HSE06 gives neutral V(Lu) (site 2 of 3) in LaY2Lu3O9 (No. 8) (30-atom supercell) a mean outward relaxation of the nearest neighbours around the defect of 0.197 Å and a maximum atomic displacement in the host lattice of 0.314 Å.